Simulation summary

Calculations on the ScBiSe (110) surface in No. 129 (slab thickness = 8.1 Å) with hybrid DFT (HSE06) (remark: doubtful: it includes the strain energy of another functional's geometry) yield a surface energy σ of 0.42 J/m². Calculations on Mn substituting for Mo (site 2 of 4) in MoRu2 in P3m1 (25% Mn) with DFT (PBEsol) yield an electronic density of states near the Fermi level (within about 0.4 eV) of 0.925 states/eV per atom. Calculations on a neutral nitrogen interstitial defect in NbPt12Zn3 in No. 123 (32-atom cell, chemical potentials of the pure elements) with DFT (PBEsol) yield a formation enthalpy of 2.46 eV. With DFT (r2SCAN), we obtain for CdSb2O6 in No. 162 a length of lattice vector a of 5.264 Å and a lattice constant c of 4.836 Å. When it is measured, a = 5.231, c = 4.787 Å (PbSb2O6 type). With DFT (PBEsol), we obtain for a thin film exposing the (100) face of YCo2BGe (about 7 Å thick, orientation given in the ordered crystal's axes, with copper in place of the outermost cobalt) an electronic density of states near the Fermi level (within about 0.2 eV) of 0.709 states/eV per atom. Calculations on Fe3Pd2Ni2 in P-1 with hybrid DFT (HSE06) (remark: doubtful: the cells may be in different spin or electronic states, so their differences needn't come from the stated change) yield a magnetic moment per atom of 1.65 Bohr magnetons per atom. With r2SCAN+rVV10, we obtain for a copper-for-cobalt substitution in V6RuCo in No. 200 (1 out of 4) a substitutional energy of 0.64 eV. With DFT (PBEsol), we obtain for the CdZn2Se2Te (11-20) surface in No. 156 (slab thickness = 4.2 Å) a computed minimum direct energy gap of 2.208 eV.